Calculated properties

* transition state of the gas-phase oxidative addition Rh(hfac)(CO) + N2H4 → Rh(hfac)(NH2)2(CO), singlet path; hfac: hexafluoroacetylacetonate: ωB97X-D3(BJ) (remark: spin-contaminated) N-N distance (breaking bond) 1.96 Å, N-N Mayer bond order (breaking bond) 0.58, Rh-N distance (shorter forming bond) 1.97 Å, Rh-N Mayer bond order (shorter forming bond) 0.78, Rh-N distance (longer forming bond) 2.28 Å, Rh-N Mayer bond order (longer forming bond) 0.50